Computed values

β-Si₃N₄, complex formed by carbon substituting for silicon and hafnium substituting for silicon, charge -1, spin 1/2, about Cs symmetry, nucleus: Si with 4 N at 1.73 to 1.74 Å, 2.65 Å from the atom with the most spin, mean of 2 alike by DD-PBE0 on HSE06 geometries (remark: the isotropic part lacks core polarization) → isotropic ²⁹Si hyperfine coupling a -28.8 MHz, axial ²⁹Si hyperfine coupling b (A∥ = a + 2b) -1.91 MHz
one Pt atom adsorbed on the Au(111) slab with an applied equibiaxial tensile strain of 1.5% by transition-state theory on RPBE with r²SCAN+rVV10's prefactor (remark: not checked against measurements) → rate per path of hopping in the easiest direction (25 °C) 3.3e+09 s⁻¹, rate per path of hopping in the easiest direction (100 °C) 1.2e+10 s⁻¹, rate per path of hopping in the easiest direction (250 °C) 5.6e+10 s⁻¹
Nb3Al (Pm-3n), free-standing 0.45 nm diameter [111] nanowire, 8 atoms per repeat, as Al2Nb6, 300 K, current along the wire by PBEsol on rescaled r²SCAN geometries (remark: not checked against measurements; partly reconstructed from the ideal cut; functionals differ widely on its moments) → ballistic conductance (Fermi level shifted by -0.2 eV) 1.05 G₀, ballistic conductance (Fermi level shifted by -0.1 eV) 1.09 G₀, ballistic conductance (Fermi level shifted by +0.1 eV) 0.946 G₀, ballistic conductance (Fermi level shifted by +0.2 eV) 0.426 G₀
wurtzite AlN (P6₃mc, hexagonal), complex formed by carbon substituting for nitrogen and silicon substituting for aluminum, charge +1, spin 1/2, about Cs symmetry, nucleus: Al with 4 N at 1.88 to 1.93 Å, 4.81 Å from the atom with the most spin by hybrid DFT (HSE06) → quadrupole coupling eQVzz/h of ²⁷Al 4.47 MHz, field-gradient asymmetry η 0.13, net spin on the atom (in its Voronoi cell) 0.005 electrons, net p spin on the atom (in its PAW sphere) 0.003 electrons, net d spin on the atom (in its PAW sphere) 0.001 electrons